Simulation summary

Ca2Pb3O8 in C2/m
functional: r2SCAN meta-GGA
modulus of elasticity in shear: 23 GPa
Young modulus: 59 GPa